Simulation summary

compound	case	theory	remark	result
gaseous TiF4	name: titanium tetrafluoride	B2GP-PLYP-D3(BJ)//ωB97X-D3(BJ)	-	IE_v 15.38 eV
gaseous MoOCl(NMe2)	name: chloro(dimethylamido)oxomolybdenum	B2GP-PLYP-D3(BJ)//ωB97X-D3(BJ)	not checked against measurements; a ground state's spin is unsure; spin-contaminated	IE_v 7.96 eV; AIE 7.42 eV
gaseous NiOBr	name: bromooxonickel	ωB97M-V//ωB97X-D3(BJ)	not checked against measurements; spin-contaminated	IE_v 10.48 eV
gaseous ZrOI2	name: diiodooxozirconium	PBE0-D3(BJ)//ωB97X-D3(BJ)	not checked against measurements	IE_v 9.53 eV; AIE 9.06 eV; electron affinity (adiabatic) 2.29 eV